formula & case & functional & remark & result \\
\hline
polar orthorhombic (Pca21) HfO2 with Ca on 3.12% of the cation sites, compensating vacancies on 1.56% of the O sites and uncompensated vacancies on 3.12% of the O sites & stress-free, one quasi-random Hf31CaO61 cell, single domain, axis 1 the long one and 3 along the polarization as counted from fluorite & PBEsol & not checked against measurements & stiffness matrix element C11 362 GPa; stiffness matrix element C22 366 GPa; stiffness matrix element C33 360 GPa; stiffness matrix element C23 125 GPa; stiffness matrix element C13 117 GPa; stiffness matrix element C12 146 GPa \\
praseodymium-doped Hf$_{0.5}$Zr$_{0.5}$O$_{2}$ in the polar Pca2_1 phase, Pr on 6.25% of cation sites with compensating V_O on 1.56% of O sites & at zero stress, single quasirandom Hf$_{15}$Zr$_{15}$Pr$_{2}$O$_{63}$ supercell without domain walls, tensor axes: 1 long axis, 3 along P (P = 0 in fluorite) & r2SCAN+rVV10 & not checked against measurements & stiffness matrix element C11 361 GPa; stiffness matrix element C22 369 GPa; stiffness matrix element C33 365 GPa; stiffness matrix element C23 122 GPa; stiffness matrix element C13 111 GPa; stiffness matrix element C12 142 GPa \\
wurtzite GaN co-doped with Li (8.33% of cation sites) and Ti (16.7% of cation sites) & zero stress, single Ga$_{36}$Ti$_{8}$Li$_{4}$N$_{48}$ SQS, monodomain state & HSE06 & not checked against measurements & stiffness matrix element C11 304 GPa; stiffness matrix element C12 124 GPa; stiffness matrix element C13 101 GPa; stiffness matrix element C33 302 GPa; stiffness matrix element C44 84 GPa \\
cadmium-doped wurtzite ZnO (8.33% of cation sites) & (0001) thin film under -2% biaxial strain, one quasirandom Zn$_{44}$Cd$_{4}$O$_{48}$ supercell, monodomain state & LDA & not checked against measurements & stiffness matrix element C11 212 GPa; stiffness matrix element C12 142 GPa; stiffness matrix element C13 133 GPa; stiffness matrix element C33 268 GPa; stiffness matrix element C44 31 GPa \\